Calculated properties

rev-vdW-DF2 predicts that SiBrCl(a) → SiCl(a) + Br(a) on the Si-terminated (111) face of TiSi$_2$, Strukturbericht C54 (remark: not checked against measurements) has a reaction energy with each species adsorbed separately of 0.00 eV.
optB88-vdW//rev-vdW-DF2 predicts that the reaction CH3C(C)CH* → CH3CCH* + C* on Al/Co-terminated CoAl(110) (remark: not checked against measurements) has a reaction energy with each species adsorbed separately of -0.45 eV.
HSE06-D3(BJ)//r2SCAN+rVV10 predicts that the etch step (*Si)2(*SiCl)GeCl → the surface without it + GeCl2(g) (GeCl2 leaving, with its neighbour's Cl) on Cl-terminated Si$_{0.5}$Ge$_{0.5}$(100)-(2×1) surface with one Cl per dimer atom (one Ge at the site coordinated before the step to Cl at 2.16 Å and Si at 2.40, 2.41 and 2.46 Å, 1.22 nm² simulation cell) (remark: r2SCAN+rVV10 missed its lab check on desorption; for the first to leave a perfect terrace; one random arrangement of the alloy; other bonds change too) has a reaction energy with the separated products as the final state of 4.82 eV.
r2SCAN+rVV10 gives the reaction Cl* + H* → HCl(g) (recombinative desorption) at neighbouring atoms of two dimers in one row (Si-Cl and Si-H) on Si(001)-(2×1) with H on the surrounding sites and one subsurface As atom right under the reaction site (2.36 nm² surface cell) (remark: not checked against measurements) an energy change of reaction, final state = separated products of 2.18 eV, a surface reaction energy excluding product desorption of 1.94 eV and an E$_{des}$ (product) of 0.24 eV.
ωB97M-V//r2SCAN+rVV10 gives the reaction O-H* + RuCpEt(CO)2 → O-RuEt(CO)2* + CpH (RuCpEt(CO)2 = dicarbonyl(cyclopentadienyl)(ethyl)ruthenium) on amorphous Ta2O5 with 4.7 OH per nm² (1.27 nm² cell) (remark: not checked against measurements; one patch of a glass that a learned potential made; the slab has a lower form) a ΔE$_{rxn}$ (separated reactants → adsorbed products) of -0.07 eV, an E(separated products) − E(separated reactants) of 1.08 eV and a byproduct desorption energy, E$_{des}$ of 1.15 eV.
ωB97M-V//r2SCAN+rVV10 gives the reaction O-H* + Mo(NtBu)2(NMe2)2 → O-Mo(NtBu)2(NMe2)* + HNMe2 (Mo(NtBu)2(NMe2)2 = bis(tert-butylimido)bis(dimethylamido)molybdenum) at a full inhibitor layer of bis(dimethylamino)dimethylsilane (bound by SiMe2(NMe2)2 + H* → SiC4H12N* + C2H7N; 1.8 per nm²) on amorphous Al$_2$O$_3$ with 7.2 OH per 100 Å² of surface (1.11 nm² supercell) (remark: not checked against measurements; one patch of a glass that a learned potential made; the separated products may be too high; the slab has a lower form) an E(separated products) − E(separated reactants) of 0.06 eV.
r2SCAN+rVV10 gives the reaction N-H* + Mo(NtBu)2(NMe2)2 → N-Mo(NtBu)2(NMe2)* + HNMe2 (Mo(NtBu)2(NMe2)2 = bis(tert-butylimido)bis(dimethylamido)molybdenum) at a full inhibitor layer of acetic acid (bound by AcOH + NH2* → C2H3O2* + NH3; 4.3 per nm²), less one molecule per cell, on amorphous Si3N4 with 4.3 NH2 and 4.3 NH per nm² (1.16 nm² cell) (remark: not checked against measurements; its edge-sharing tetrahedra may be unusually reactive; one patch of a glass that a learned potential made; the slab has a lower form) a ΔE$_{rxn}$ (separated reactants → adsorbed products) of 0.26 eV.
RPBE//r2SCAN+rVV10 gives the reaction CH3* + H* → CH4(g) (recombinative desorption) at the two atoms of one dimer (Si-CH3 and Si-H) on silicon (001)-2x1 passivated with chlorine except at the sites involved (2.36 nm² supercell) (remark: not checked against measurements; the reference surface relaxed to a lower form) an energy of reaction including desorption of the gaseous product of 1.49 eV, a reaction energy (to the adsorbed products, before desorption) of 1.60 eV and an energy cost of releasing the product molecule from the surface into the gas phase of -0.10 eV.